Calculated properties

formula	symmetry	functional	remark	enthalpy of mixing ΔH_mix from the I4/mmm end members CaMg2Zn2 and CaIn2Zn2 [meV/atom]
Ca2Mg3InZn4	C222	LDA	doubtful	-20.05